DFT results

1. the transition state for diffusion of H into the Si-terminated tetragonal MoSi2(112) surface, 1.2 H atoms/nm², between its most stable site up to 2.15 Å deep and that 2.15 to 4.3 Å deep: rev-vdW-DF2 maximum host-atom displacement 0.20 Å, elastic strain energy stored in the host lattice 0.34 eV
2. H(ads) on Rh(211) predosed with Si to 20.6 atoms per nm², 1.07 nm² surface supercell: rev-vdW-DF2 (remark: the surface itself rearranges; the layer rearranges into a lower form than its reference) Bader charge on the adsorbate (net) -0.61 e, ΔΦ (after minus before adsorption) -0.01 eV, maximum harmonic vibrational wavenumber of the adsorbate 2022 cm⁻¹
3. a-Si$_{3}$N$_{4}$ with an areal density of 4.3 per nm² for NH$_{2}$ and 4.3 per nm² for NH, reaction N-H* + MoCl5 → N-MoCl4* + HCl at a full inhibitor layer of dichlorodimethylsilane (bound by SiMe2Cl2 + H* → SiC2H6Cl* + HCl; 2.6 per nm²), less one molecule per cell,, 1.16 nm² surface unit cell: optB88-vdW//r2SCAN+rVV10 (remark: not checked against measurements; its edge-sharing tetrahedra may be unusually reactive; one patch of a glass that a learned potential made; the slab has a lower form) apparent activation energy relative to the separated reactants -0.16 eV, barrier height measured from the adsorbed state 1.15 eV, ΔE$_{TS}$, inhibited minus uninhibited surface, each at its best site 0.86 eV, reaction energy before product desorption, relative to the separated reactants -1.19 eV, reaction energy to the fully separated products, referenced to the separated reactants -0.79 eV
4. AlMe2Cl adsorbed on hydroxylated tetragonal SrTiO3(001), SrO-ended, with 3.3 OH that bridge two Sr and 3.3 lattice OH per nm², coverage 0.83 per nm², intact: r2SCAN+rVV10 (remark: partly dissociated, with a bond stretched by over 18%; the real surface's reconstruction is left out; the surface is metastable, as it has a lower form) d$_{min}$(Cl_ads-Sr_surf) 3.13 Å, d$_{min}$(Al_ads-O_surf) 1.80 Å, largest change in d(Al–Cl) from the free to the adsorbed molecule 0.382 Å, largest change in d(Al–C) from the free to the adsorbed molecule 0.083 Å, largest change in d(C–H) from the free to the adsorbed molecule 0.011 Å
5. cyclo[C(CHCH$_{3}$)CHCHCHCH]* → cyclo[C(CHCH$_{2}$)CHCHCHCH]* + H* on Ir(211): optB88-vdW//rev-vdW-DF2 (remark: the same calculation in rev-vdW-DF2 missed its lab check) forward barrier E$_{a}$,fwd, referenced to the adsorbed reactant 0.52 eV, E$_{TS}$ relative to the gas-phase reactant -3.28 eV
6. amorphous In-Ga-Zn-O (In:Ga:Zn = 2:3:1), Zn atom (bonded to 4 O; 2.12 Å from the defect) at an O vacancy (charge +2; the missing O was bonded to 2 In, 1 Ga and 1 Zn; nearest metals Ga at 1.7 Å, Zn at 2.1 Å, In at 2.4 Å, In at 2.5 Å and In at 3.5 Å): r²SCAN (remark: such values missed their lab check; a learned potential made the glass; includes a lasting rearrangement of the glass) electric quadrupole interaction constant C_Q(⁶⁷Zn) 22.2 MHz, quadrupole asymmetry parameter η 0.69
7. hydroxylated hexagonal La$_{2}$O$_{3}$(0001) with 10.0 × 10¹⁴ OH per cm², band of the bend of OH bonded to three La (the 2nd highest in wavenumber of 6 such; one mode per cell), 1.2 nm² supercell: rev-vdW-DF2 (remark: not checked against measurements; one of several forms of this termination) I$_{IR}$ per cell (E ⊥ surface) 1.7 km/mol
8. monoclinic Ga$_{2}$O$_{3}$, hydrogen at an interstitial site complexed with hydrogen at an interstitial site, charge 0, atom: O with 3 Ga at 1.83 to 1.94 Å, 1.9 Å from the defect: r2SCAN ΔSCF (remark: such values missed their lab check) O 1s core-level shift relative to the same site in the perfect crystal -0.12 eV, O 1s core-level shift with respect to the site-averaged pristine bulk value -0.35 eV, initial-state O 1s binding-energy shift with respect to the corresponding site in the pristine crystal -0.13 eV, screening contribution to the O 1s binding-energy shift with respect to the corresponding site in the pristine crystal 0.01 eV
9. CCCCC* dissociation into CCCC* and C* on the Si-terminated NiSi$_{2}$(111) surface: harmonic transition-state theory on r2SCAN+rVV10//rev-vdW-DF2 (remark: the same calculation in rev-vdW-DF2 missed its lab check on barriers; the surface itself rearranges) log10 of the forward rate constant in s⁻¹ at 200 °C -9.3, log10 of the forward rate constant in s⁻¹ at 300 °C -5.6, log10 of the forward rate constant in s⁻¹ at 400 °C -2.9, lg(k$_{rev}$/s⁻¹) at 300 °C, site-normalised, unit coverages 9.6
10. surface step TiCl* + H* → Ti* + HCl* on TiN(100) terminated by both N and Ti: harmonic transition-state theory on rev-vdW-DF2 (remark: this method missed its lab check on barriers; the saddle is only one stage's, and another may be higher; freeing the products takes more than this barrier; DFT didn't follow the whole path; a reactant or product has no intact minimum) common logarithm of the rate constant of the forward reaction in s⁻¹ per site, at 200 °C and unit coverages -8.1, common logarithm of the rate constant of the forward reaction in s⁻¹ per site, at 300 °C and unit coverages -4.2, common logarithm of the rate constant of the forward reaction in s⁻¹ per site, at 400 °C and unit coverages -1.5
11. α-GaN, oxygen at an interstitial site, spin magnetic moments of 1 and 0 μB in charge states -1 and -2, respectively, metastable in charge state -1: HISS + one-dimensional multiphonon theory with HSE06 coupling (remark: one charge is never the lowest (negative U); depends on where the coupling is taken; such values missed their lab check badly, and real capture can be far faster) direct non-radiative multiphonon capture cross-section for electrons at 300 K, defect initially in charge state -1 1e-18 cm²
12. cassiterite (O$_{2}$Sn), bromine-on-oxygen substitution: r2SCAN with HSE06 band edges + a hydrogenic model with r2SCAN's band mass (remark: the host's gap may be too narrow; this method missed its lab check) trap level E$_{t}$ − E$_{v}$ (+/0) 2.83 eV, trap depth E$_{c}$ − E$_{t}$ (+/0) 0.02 eV
13. BCl$_{3}$* on Mo(110): optB88-vdW//rev-vdW-DF2 (remark: the same calculation in rev-vdW-DF2 missed its lab check on binding energies) Gibbs adsorption energy within the harmonic approximation at 200 °C and 10 Pa -0.85 eV, Gibbs adsorption energy within the harmonic approximation at 300 °C and 10 Pa -0.60 eV, Gibbs adsorption energy within the harmonic approximation at 400 °C and 10 Pa -0.36 eV
14. *CH$_{3}$NH$_{2}$ → *CH$_{3}$ + *NH$_{2}$ on the Al-terminated (110) facet of Al$_{3}$Ta: RPBE//rev-vdW-DF2 forward barrier E$_{a}$,fwd, referenced to the adsorbed reactant 1.79 eV, E$_{TS}$ relative to the gas-phase reactant 1.18 eV
15. individual Mg atom on the (100) surface of Cu: r2SCAN+rVV10 minimum adatom–Cu distance at the TS of the lowest-barrier hop 2.49 Å, vertical distance above the clean surface's outermost atom at the saddle of the minimum-barrier hop 2.10 Å, Bader charge at the saddle point for the most favorable hop 0.94 e, magnitude of the Hirshfeld atomic spin population N↑ − N↓ of the adatom at the easiest hop's saddle point 0.00 Bohr magnetons
16. transition state in the aqueous cleavage of the Ge-Si bond of Ge(SiH3)2(OH)-SiH3 (a cluster model of SiGe) by HF2⁻, 3 further explicit waters, etchant at 1 mol/L, direct path with no adduct; at this point: Ge-F forms, Ge-Si breaks and 2 H transfers: ωB97M-V/SMD//B3LYP-D4 (remark: a structure keeps a stray imaginary mode) Ge(central)–Si(leaving) Wiberg index 0.07, charge of the central Ge in Knizia's intrinsic atomic orbital scheme 0.85 e, IAO charge on the leaving Si -0.22 e, Wiberg bond index (WBI) for the incipient Ge–F bond 0.52